Computed values

formula  space group  method  static refractive index n(0)  electronic part of the relative permittivity (εel)  real refractive index (589 nm)  long-wavelength birefringence  optical anisotropy Δn (589 nm)  direct-transition absorption onset at α = 1 × 10⁴ cm⁻¹ [eV]
CdZnO2  I-42d  r²SCAN shifted to the HSE06 gap  2.19  4.79  2.22  0.004  0.052  1.47